When the (11-20) surface of Hf2ZnC (space group R-3m) (8.1 Å film) is calculated with DFT (r2SCAN), the average nearest-neighbour interatomic distance is 2.340 Å, the extent of the slab's atomic coordinates along the surface normal is 6.444 Å and the minimum nearest-neighbour distance is 2.120 Å.
We ran SevenNet-l3i5 (machine-learned potential) on Mo₂WNbC₂ (space group P2₁) (remark: without LO-TO splitting) and found that its highest Γ-point phonon frequency is 606 cm^-1.
When a neutral tantalum-site vacancy (VTa) (site 3 of 3) in WTa₃S₇Se (space group Cm) (36 atoms per supercell) is calculated with rev-vdW-DF2, the electronic density of states near the Fermi level (within about 0.4 eV) is 0.508 states/eV per atom.
We ran SCAN+rVV10 on Ti₅C₄N (space group Immm) and found that its electronic density of states near the Fermi level (within about 0.4 eV) is 0.187 states/eV per atom.
We ran hybrid DFT (HSE06) on the (010) surface of Ga3BNAs3 (space group Cm) (5.5 Å film) and found that its electron affinity χ is 4.6 eV.
When the (100) surface of Mg2C3 (space group Pnnm) (7.9 Å film) is calculated with PBEsol+D3(BJ), the ionization energy is 4.6 eV.
When Ba₄PI₅ (space group C2/m) is calculated with DFT (r2SCAN), the calculated lowest direct band-gap energy E_dir is 2.031 eV.
When a neutral La vacancy in La3Pt2In3 (space group P-62m) (24-atom cell) is calculated with rMS-RPBEl, the electronic density of states near the Fermi level (within about 0.4 eV) is 0.688 states/eV per atom.
We ran hybrid DFT (HSE06) on a hafnium-for-niobium substitution (HfNb) in NbSr₂N₃ (space group C2/c) (1 out of 4) and found that its energy of substitution is 1.5 eV.
When BiSn₂Au₆Sb₃ (space group Amm2) is calculated with hybrid DFT (HSE06), the mean atomic volume is 24 Å^3/atom.
We ran DFT (r2SCAN) on AlGa₂CuSr (space group I4̄m2) and found that its mean atomic volume is 20 Å^3/atom.
We ran hybrid DFT (HSE06) on the (010) surface of FeCo3Ge (space group Cmcm) (14.1 Å film) and found that its electronic density of states near the Fermi level (within about 0.2 eV) is 0.205 states/eV per atom, its degree of spin polarisation around EF is 26.15 % and its highest spin moment of any atom is 3.208 μ_B.
When the (001) surface of AgFeO2 (space group C2/c) (7.4 Å film) is calculated with CHGNet 0.3.0 (machine-learned potential), the surface energy per unit area is 0.4 J m⁻².
When Bi substituting for Mg in Mg3HgS4 (space group P-43m) (1 in 12) is calculated with SCAN+rVV10 (remark: doubtful: it includes the strain energy of another functional's geometry), the energy of substitution is 4.9 eV.
We ran rVV10 on a sheet of SnVS₄ (space group P2/c) (1L) and found that its average nearest-neighbour interatomic distance is 2.408 Å, its thickness d from the bottommost to the topmost atom is 2.914 Å, its unit-cell edge length a is 6.070 Å and its unit-cell edge length b is 7.259 Å.
We ran r²SCAN-L on ZnRhMg (001) (space group I4/mmm) (6.8 Å thin film) (remark: doubtful) and found that its electronic density of states near the Fermi level (within about 0.2 eV) is 0.317 states/eV per atom.